{"compound": "MgZn7Se8", "space_group": "F-43m", "system": "Re on Zn's site, an ordered alloy, on the 4b site with 4 Se neighbours at a mean 2.47 Å", "method": "HSE06", "shortest Re–Se bond length, q = 0 [Å]": 2.57, "magnitude of the Re displacement from its lattice site for defect charge 0 [Å]": 0.01}